Simulation summary

When a single gas-phase pair of neutral N and Ta atoms (spin treatment: unrestricted, state: lowest found) is calculated with scalar-relativistic r2SCAN, the ⟨S²⟩(R = 0.2 Å) is 0.00, the ⟨S²⟩(R = 0.25 Å) is 0.00, the ⟨S²⟩(R = 0.3 Å) is 0.00, the ⟨S²⟩(R = 0.35 Å) is 0.00, the ⟨S²⟩(R = 0.4 Å) is 0.00 and the ⟨S²⟩(R = 0.45 Å) is 0.00.